Simulation summary

* GaAl2P3 (gallium aluminum phosphide) [No. 156], -2.4% biaxial strain in (0001), no Poisson relaxation: LDA calculated energy band gap 1.17 eV
* tetragonal CuMnAs [P4/nmm]: LDA net spin moment 0.00 Bohr magnetons per atom